Computed values

ScTiCo2 (#225) by optPBE-vdW → theoretical electronic band gap 0.00 eV
NiAgCu2 (#160), (11-20) facet, 3.9 Å film by r²SCAN → theoretical electronic band gap 0.00 eV
WCr4 (I4/m), (110) surface, 13.7 Å film by HSE06 → theoretical electronic band gap 0.00 eV
TiF (titanium monofluoride) (#166), two-dimensional structure, 2 layers by HISS → theoretical electronic band gap 0.00 eV
InVO4 (indium vanadate), (001)-cut slab, about 7 Å thick, with Se for the outermost O by r²SCAN → theoretical electronic band gap 0.00 eV
Mn2Fe2Co (#160), (11-20) facet, 3.6 Å film by HSE06 → theoretical electronic band gap 0.00 eV
Co2Se3 (cobalt sesquiselenide) (#167), (0001) facet, 10.3 Å film by MS-PBEl → theoretical electronic band gap 0.00 eV
PuTa2Rh9 (#164) by HSE06 → theoretical electronic band gap 0.00 eV
Nb3Al2 (#127), (100) facet, 7.0 Å film by r²SCAN+SOC → theoretical electronic band gap 0.00 eV
BaZn2Sb2, (100)-cut slab, about 13 Å thick (on the ordered crystal's own axes), with Cu for the outermost Zn by HSE06 → theoretical electronic band gap 0.00 eV
K2Li4SbAs (Pmm2) by PBE0-1/3 → theoretical electronic band gap 2.34 eV
Mg4Pd2GaAl (#187), (11-20) facet, 6.6 Å film by HSE06 → theoretical electronic band gap 0.00 eV
ZrTi4Co (#123) by HSEsol → theoretical electronic band gap 0.00 eV
Ba2MgH6 (#225), (111) facet, 4.6 Å film by TASK (remark: doubtful: the result may have an error that comes from the set-up or the analysis) → theoretical electronic band gap 4.09 eV
Zr4CuAs (#124), (101) facet, 6.2 Å film by HSE12 → theoretical electronic band gap 0.00 eV
Sc3AuAl2 (#123), (110) facet, 4.8 Å film by HSE06 → theoretical electronic band gap 0.00 eV